Simulation summary

cubic Lu4P3Bi (space group Pm-3m, #221) | vdW-DF2 | polycrystalline shear modulus in the Voigt-Reuss-Hill approximation: 52.20 GPa | isotropic Young's modulus in the Voigt–Reuss–Hill (VRH) scheme: 126.1 GPa | elastic stiffness c11: 162.5 GPa | elastic stiffness c12: 26.60 GPa | elastic stiffness c44: 43.72 GPa | Poisson's ratio (Voigt–Reuss–Hill average): 0.208
rhombohedral VNi2Si3 (space group R3m, #160) | PET-OMat-S (machine-learned potential) | polycrystalline shear modulus in the Voigt-Reuss-Hill approximation: 63.12 GPa | isotropic Young's modulus in the Voigt–Reuss–Hill (VRH) scheme: 165.9 GPa | elastic stiffness c11: 234.1 GPa | elastic stiffness c12: 98.79 GPa | elastic stiffness c13: 106.2 GPa | elastic stiffness c33: 248.4 GPa
monoclinic InAsS (space group C2/m, #12), on the lattice of InSbS | r2SCAN+D3(BJ) | polycrystalline shear modulus in the Voigt-Reuss-Hill approximation: 8.68 GPa | isotropic Young's modulus in the Voigt–Reuss–Hill (VRH) scheme: 19.85 GPa | Poisson's ratio (Voigt–Reuss–Hill average): 0.143
monoclinic Mg2Hg4Se4TeS (space group Cm, #8) | PET-OMat-S (machine-learned potential) | polycrystalline shear modulus in the Voigt-Reuss-Hill approximation: 14.47 GPa | isotropic Young's modulus in the Voigt–Reuss–Hill (VRH) scheme: 38.89 GPa | Poisson's ratio (Voigt–Reuss–Hill average): 0.344 | longitudinal sound speed in the polycrystalline material: 3.141 km s⁻¹ | S-wave velocity of the polycrystalline material: 1.533 km s⁻¹ | ΘD (elastic): 165.3 K
rhombohedral ordered Sn0.5Ge0.5Sc2Te4 (space group R3m, #160) | PET-MAD-S 1.6 (machine-learned potential) | polycrystalline shear modulus in the Voigt-Reuss-Hill approximation: 9.94 GPa | isotropic Young's modulus in the Voigt–Reuss–Hill (VRH) scheme: 27.57 GPa | elastic stiffness c11: 60.31 GPa | elastic stiffness c12: 31.70 GPa | elastic stiffness c13: 32.03 GPa | elastic stiffness c33: 54.29 GPa
monoclinic Ga3Al2N4P (space group Cm, #8) | SevenNet-0 (machine-learned potential) | polycrystalline shear modulus in the Voigt-Reuss-Hill approximation: 61.48 GPa | isotropic Young's modulus in the Voigt–Reuss–Hill (VRH) scheme: 159.0 GPa | Poisson's ratio (Voigt–Reuss–Hill average): 0.293 | empirically estimated Vickers hardness: 9.284 GPa | longitudinal sound speed in the polycrystalline material: 6.797 km s⁻¹ | S-wave velocity of the polycrystalline material: 3.679 km s⁻¹
trigonal Ba3CaRu2S9 (space group P-3m1, #164) | MACE-MPA-0 (machine-learned potential) | polycrystalline shear modulus in the Voigt-Reuss-Hill approximation: 14.22 GPa | isotropic Young's modulus in the Voigt–Reuss–Hill (VRH) scheme: 39.59 GPa | elastic stiffness c11: 81.16 GPa | elastic stiffness c12: 48.73 GPa | elastic stiffness c13: 52.53 GPa | elastic stiffness c33: 78.25 GPa
monoclinic Mo2P3 (space group C2/m, #12) | PET-OMat-S (machine-learned potential) | polycrystalline shear modulus in the Voigt-Reuss-Hill approximation: 77.30 GPa | isotropic Young's modulus in the Voigt–Reuss–Hill (VRH) scheme: 174.3 GPa | Poisson's ratio (Voigt–Reuss–Hill average): 0.128 | longitudinal sound speed in the polycrystalline material: 5.485 km s⁻¹ | S-wave velocity of the polycrystalline material: 3.583 km s⁻¹ | ΘD (elastic): 466.8 K
orthorhombic ordered Cd0.2Zn0.8Se0.2Te0.8 (space group Imm2, #44) | DFT-PBEsol | polycrystalline shear modulus in the Voigt-Reuss-Hill approximation: 22.28 GPa | isotropic Young's modulus in the Voigt–Reuss–Hill (VRH) scheme: 58.30 GPa | Poisson's ratio (Voigt–Reuss–Hill average): 0.308 | longitudinal sound speed in the polycrystalline material: 3.742 km s⁻¹ | S-wave velocity of the polycrystalline material: 1.971 km s⁻¹
trigonal Mg2Ga2O2Se3 (space group P-3m1, #164) | rev-vdW-DF2 | polycrystalline shear modulus in the Voigt-Reuss-Hill approximation: 18.92 GPa | isotropic Young's modulus in the Voigt–Reuss–Hill (VRH) scheme: 49.23 GPa | elastic stiffness c11: 94.49 GPa | elastic stiffness c12: 49.96 GPa | elastic stiffness c13: 13.96 GPa | elastic stiffness c33: 55.07 GPa
PtSi2 (space group Pnnm) | CHGNet 0.3.0 (machine-learned potential) | polycrystalline shear modulus in the Voigt-Reuss-Hill approximation: 28.08 GPa | isotropic Young's modulus in the Voigt–Reuss–Hill (VRH) scheme: 79.59 GPa | Poisson's ratio (Voigt–Reuss–Hill average): 0.417 | longitudinal sound speed in the polycrystalline material: 4.797 km s⁻¹ | S-wave velocity of the polycrystalline material: 1.807 km s⁻¹ | ΘD (elastic): 241.4 K
trigonal KTlBiH (space group P3m1, #156) | DFT (r2SCAN) | polycrystalline shear modulus in the Voigt-Reuss-Hill approximation: 10.66 GPa | isotropic Young's modulus in the Voigt–Reuss–Hill (VRH) scheme: 26.73 GPa | elastic stiffness c11: 49.37 GPa | elastic stiffness c12: 19.96 GPa | elastic stiffness c13: 9.05 GPa | elastic stiffness c33: 16.70 GPa
trigonal CaNa2Se2 (space group P-3m1, #164) | PET-OMAD-S (machine-learned potential) | polycrystalline shear modulus in the Voigt-Reuss-Hill approximation: 19.35 GPa | isotropic Young's modulus in the Voigt–Reuss–Hill (VRH) scheme: 48.71 GPa | elastic stiffness c11: 59.81 GPa | elastic stiffness c12: 24.50 GPa | elastic stiffness c13: 21.79 GPa | elastic stiffness c33: 49.16 GPa
Nb3Ru5Ni4 (space group Pmmm) | MACE-MPA-0 (machine-learned potential) | polycrystalline shear modulus in the Voigt-Reuss-Hill approximation: 101.6 GPa | isotropic Young's modulus in the Voigt–Reuss–Hill (VRH) scheme: 268.3 GPa | Poisson's ratio (Voigt–Reuss–Hill average): 0.320 | longitudinal sound speed in the polycrystalline material: 6.137 km s⁻¹ | S-wave velocity of the polycrystalline material: 3.159 km s⁻¹ | ΘD (elastic): 438.6 K
tetragonal BeAg2HfS4 (space group I-42m, #121) | DFT-PBEsol | polycrystalline shear modulus in the Voigt-Reuss-Hill approximation: 11.07 GPa | isotropic Young's modulus in the Voigt–Reuss–Hill (VRH) scheme: 31.62 GPa | elastic stiffness c11: 90.13 GPa | elastic stiffness c12: 73.22 GPa | elastic stiffness c13: 64.20 GPa
tetragonal Ag5Cu3 (space group I4mm, #107) | EAM (force field) | polycrystalline shear modulus in the Voigt-Reuss-Hill approximation: 40.66 GPa | isotropic Young's modulus in the Voigt–Reuss–Hill (VRH) scheme: 110.3 GPa | elastic stiffness c11: 163.1 GPa | elastic stiffness c12: 119.7 GPa | elastic stiffness c13: 111.2 GPa | elastic stiffness c33: 151.2 GPa
NaLiSe (space group Cmme) | MACE-MPA-0 (machine-learned potential) | polycrystalline shear modulus in the Voigt-Reuss-Hill approximation: 9.13 GPa | isotropic Young's modulus in the Voigt–Reuss–Hill (VRH) scheme: 24.42 GPa | Poisson's ratio (Voigt–Reuss–Hill average): 0.337 | longitudinal sound speed in the polycrystalline material: 4.038 km s⁻¹ | S-wave velocity of the polycrystalline material: 2.000 km s⁻¹ | ΘD (elastic): 224.4 K
In4B2P3As3 (space group P3m1) | DFT-PBEsol | polycrystalline shear modulus in the Voigt-Reuss-Hill approximation: 29.75 GPa | isotropic Young's modulus in the Voigt–Reuss–Hill (VRH) scheme: 78.32 GPa | elastic stiffness c11: 98.58 GPa | elastic stiffness c12: 52.51 GPa | elastic stiffness c13: 44.07 GPa | elastic stiffness c33: 174.6 GPa
orthorhombic La4PTe3 (space group Cmmm, #65) | PET-MAD-S 1.6 (machine-learned potential) | polycrystalline shear modulus in the Voigt-Reuss-Hill approximation: 28.72 GPa | isotropic Young's modulus in the Voigt–Reuss–Hill (VRH) scheme: 73.81 GPa | Poisson's ratio (Voigt–Reuss–Hill average): 0.285 | longitudinal sound speed in the polycrystalline material: 3.926 km s⁻¹ | S-wave velocity of the polycrystalline material: 2.152 km s⁻¹ | ΘD (elastic): 224.0 K
tetragonal Zr8Ru3Zn (space group P4/mmm, #123) | MACE-MPA-0 (machine-learned potential) | polycrystalline shear modulus in the Voigt-Reuss-Hill approximation: 48.53 GPa | isotropic Young's modulus in the Voigt–Reuss–Hill (VRH) scheme: 130.7 GPa | elastic stiffness c11: 225.3 GPa | elastic stiffness c12: 98.99 GPa | elastic stiffness c13: 110.5 GPa | elastic stiffness c33: 189.2 GPa
triclinic BaAsP2 (space group P-1, #2) | DFT (r2SCAN) | polycrystalline shear modulus in the Voigt-Reuss-Hill approximation: 24.29 GPa | isotropic Young's modulus in the Voigt–Reuss–Hill (VRH) scheme: 61.25 GPa | Poisson's ratio (Voigt–Reuss–Hill average): 0.261 | longitudinal sound speed in the polycrystalline material: 4.144 km s⁻¹ | S-wave velocity of the polycrystalline material: 2.357 km s⁻¹
cubic Cr3As (space group Pm-3n, #223) | MACE-MPA-0 (machine-learned potential) | polycrystalline shear modulus in the Voigt-Reuss-Hill approximation: 110.1 GPa | isotropic Young's modulus in the Voigt–Reuss–Hill (VRH) scheme: 283.5 GPa | elastic stiffness c11: 373.4 GPa | elastic stiffness c12: 146.3 GPa | elastic stiffness c44: 107.9 GPa | Poisson's ratio (Voigt–Reuss–Hill average): 0.287
orthorhombic Cd5Cu (space group Cmmm, #65) | PET-OMAD-S (machine-learned potential) | polycrystalline shear modulus in the Voigt-Reuss-Hill approximation: 7.65 GPa | isotropic Young's modulus in the Voigt–Reuss–Hill (VRH) scheme: 22.14 GPa | energy relative to the P4/mmm phase: 23.03 meV/atom | Poisson's ratio (Voigt–Reuss–Hill average): 0.447 | longitudinal sound speed in the polycrystalline material: 2.930 km s⁻¹ | S-wave velocity of the polycrystalline material: 0.910 km s⁻¹
rhombohedral VCo5Al2 (space group R-3m, #166) | MACE-MPA-0 (machine-learned potential) | polycrystalline shear modulus in the Voigt-Reuss-Hill approximation: 67.72 GPa | isotropic Young's modulus in the Voigt–Reuss–Hill (VRH) scheme: 183.2 GPa | elastic stiffness c11: 339.0 GPa | elastic stiffness c12: 159.9 GPa | elastic stiffness c13: 123.1 GPa | elastic stiffness c33: 371.9 GPa
tetragonal Co5Pd4 (space group I4/mmm, #139) | EAM (force field) | polycrystalline shear modulus in the Voigt-Reuss-Hill approximation: 61.59 GPa | isotropic Young's modulus in the Voigt–Reuss–Hill (VRH) scheme: 166.6 GPa | elastic stiffness c11: 292.3 GPa | elastic stiffness c12: 107.3 GPa | elastic stiffness c13: 165.3 GPa | elastic stiffness c33: 238.2 GPa
monoclinic Co4NiPt3 (space group Cm, #8) | MACE-MPA-0 (machine-learned potential) | polycrystalline shear modulus in the Voigt-Reuss-Hill approximation: 78.09 GPa | isotropic Young's modulus in the Voigt–Reuss–Hill (VRH) scheme: 209.8 GPa | Poisson's ratio (Voigt–Reuss–Hill average): 0.344 | longitudinal sound speed in the polycrystalline material: 4.827 km s⁻¹ | S-wave velocity of the polycrystalline material: 2.356 km s⁻¹ | ΘD (elastic): 335.3 K
orthorhombic Ga3Al3N5P (space group Pmm2, #25) | SevenNet-0 (machine-learned potential) | polycrystalline shear modulus in the Voigt-Reuss-Hill approximation: 68.16 GPa | isotropic Young's modulus in the Voigt–Reuss–Hill (VRH) scheme: 178.1 GPa | Poisson's ratio (Voigt–Reuss–Hill average): 0.307 | empirically estimated Vickers hardness: 10.29 GPa | longitudinal sound speed in the polycrystalline material: 7.536 km s⁻¹ | S-wave velocity of the polycrystalline material: 3.979 km s⁻¹
rhombohedral YSc2Al2N5 (space group R3m, #160) | PET-OMAD-S (machine-learned potential) | polycrystalline shear modulus in the Voigt-Reuss-Hill approximation: 136.4 GPa | isotropic Young's modulus in the Voigt–Reuss–Hill (VRH) scheme: 334.2 GPa | elastic stiffness c11: 405.8 GPa | elastic stiffness c12: 117.7 GPa | elastic stiffness c13: 78.71 GPa | elastic stiffness c33: 460.0 GPa
trigonal Al6P2AsSb3 (space group P3m1, #156) | SevenNet-l3i5 (machine-learned potential) | polycrystalline shear modulus in the Voigt-Reuss-Hill approximation: 25.62 GPa | isotropic Young's modulus in the Voigt–Reuss–Hill (VRH) scheme: 66.91 GPa | elastic stiffness c11: 91.98 GPa | elastic stiffness c12: 39.31 GPa | elastic stiffness c13: 37.99 GPa | elastic stiffness c33: 102.3 GPa
trigonal Sn6GeSi5 (space group P3m1, #156) | PET-MAD-S 1.6 (machine-learned potential) | polycrystalline shear modulus in the Voigt-Reuss-Hill approximation: 28.85 GPa | isotropic Young's modulus in the Voigt–Reuss–Hill (VRH) scheme: 73.93 GPa | elastic stiffness c11: 95.72 GPa | elastic stiffness c12: 38.72 GPa | elastic stiffness c13: 30.10 GPa | elastic stiffness c33: 119.2 GPa
Ni3PtCu3 (space group R3m) | SevenNet-l3i5 (machine-learned potential) | polycrystalline shear modulus in the Voigt-Reuss-Hill approximation: 57.43 GPa | isotropic Young's modulus in the Voigt–Reuss–Hill (VRH) scheme: 155.1 GPa | elastic stiffness c11: 318.4 GPa | elastic stiffness c12: 170.3 GPa | elastic stiffness c13: 108.4 GPa | elastic stiffness c33: 208.7 GPa
trigonal Zn2NiO3 (space group P-3m1, #164) | SevenNet-l3i5 (machine-learned potential) | polycrystalline shear modulus in the Voigt-Reuss-Hill approximation: 63.46 GPa | isotropic Young's modulus in the Voigt–Reuss–Hill (VRH) scheme: 170.4 GPa | elastic stiffness c11: 276.2 GPa | elastic stiffness c12: 133.0 GPa | elastic stiffness c13: 126.8 GPa | elastic stiffness c33: 294.7 GPa